Calculated properties

Formula; Case; Theory; Remark; Result
HCN* → CH* + N* on Ru(0001) with 5.9 × 10¹⁴ N atoms/cm² present beforehand; supercell area of 1.02 nm²; rev-vdW-DF2; not checked against measurements; reaction energy (each species adsorbed separately) -0.32 eV
bare Mo(110); "reaction [C4H9O3P]H* + HfCl4 → [C4H9O3P]HfCl3* + HCl at a full inhibitor layer of butylphosphonic acid (bound by BuPO3H2 → PC4H10O3* + ½ H2; 5.9 per nm²), less one molecule per cell,, 1.54 nm² cell"; optB88-vdW//r2SCAN+rVV10; "not checked against measurements; the reference layer relaxed to a lower form"; reaction energy (from the separated reactants to the separated products) 1.61 eV